First-principles data

* bare Ru(0001), CF3COOH adsorbed, 1.01 nm² cell: r2SCAN+rVV10 minimum interatomic distance between C of the adsorbed molecule and Ru of the substrate surface 2.12 Å, minimum interatomic distance between O of the adsorbed molecule and Ru of the substrate surface 2.05 Å, largest C-O bond stretch on adsorption 13 %, adsorbate net charge from Bader analysis -0.82 e